With HSE, we obtain for ZrSnS<sub>4</sub> (P3m1) a calculated smallest direct gap of 2.429 eV.
With PET-OMAD-S+D3(BJ) (machine-learned potential), we obtain for beta-GaS (+4.5% biaxial strain in the (0001) plane) an energy relative to the unstrained cell of 33.44 meV/atom and a mean in-plane stress, positive in tension of 5.347 GPa.
With PET-OMat-S (machine-learned potential), we obtain for hcp La (P6<sub>3</sub>/mmc) (-1.6% biaxial strain in the (0001) plane) a lowest optical phonon at the zone centre (negative if imaginary) of 19.55 cm⁻¹.
With r²SCAN, we obtain for Ge5Si9 (C2) a volume of 21 Å³/atom.
Calculations on TaVSe5 (I4mm) with rev-vdW-DF2 yield a density of states within about 0.2 eV of the Fermi level of 0.693 states/eV per atom.
Calculations on ordered In<sub>0.5</sub>Ga<sub>0.5</sub>Sb (P3m1) with GGA-PBEsol yield a lowest optical phonon at the zone centre (negative if imaginary) of 30.78 cm⁻¹.
Calculations on Fe<sub>4</sub>RhCo<sub>3</sub> (P4/mmm) (at 6 GPa) with optB86b-vdW yield a density of states within about 0.2 eV of the Fermi level of 0.882 states/eV per atom, a spin polarisation near the Fermi level of -63.50 % and a largest spin moment on one atom of 2.746 μB.
Calculations on wurtzite MgS with GGA-PBE yield a calculated band gap of 3.5 eV.
Calculations on RbInCu<sub>2</sub>O<sub>4</sub> (Amm2) with PBE+D3 yield a formation energy of -0.7 eV/atom.
With GGA-PBEsol, we obtain for FeCuB<sub>8</sub> (C2/m) a volume of 8 Å³/atom.
With MACE-MPA-0 (machine-learned potential), we obtain for SnSi<sub>2</sub>Ge<sub>3</sub> (Cm) (Cm order) a bulk modulus of 63 GPa.
Calculations on Mg3ZnS4 (Pm-3m) (-2.25% biaxial strain in the (001) plane) with RPBE (remark: doubtful) yield a lowest optical phonon at the zone centre (negative if imaginary) of -73.22 cm⁻¹.